Computed values

Q: What does transition-state theory on optB88-vdW//r2SCAN+rVV10 give for (ethylcyclopentadienyl)(pyrrolyl)ruthenium adsorbed on a full inhibitor layer of butanethiol (bound by BuSH → C4H9S* + ½ H2; 6.1 per nm²) on bare Cu(111) surface (1.48 nm² cell, gas at 10 Pa) (remark: not checked against measurements; with estimated vibrations)?
A: The log10 θ_mol,eq (fractional, non-reactive) at 250 °C is -9.4.

Task: estimate the transition-state theory on optB88-vdW//r2SCAN+rVV10 result for dicarbonyl(cyclopentadienyl)cobalt adsorbed on a full inhibitor layer of acetic acid (bound by AcOH + OH* → C2H3O2* + H2O; 3.4 per nm²), less one molecule per cell, on amorphous SiO₂ surface with an OH density of 4.1 nm⁻² (1.45 nm² cell, gas at 10 Pa) (remark: not checked against measurements; one patch of a glass that a learned potential made; the slab has a lower form; with estimated vibrations).
Answer: log10 θ_mol,eq (fractional, non-reactive) at 250 °C -6.2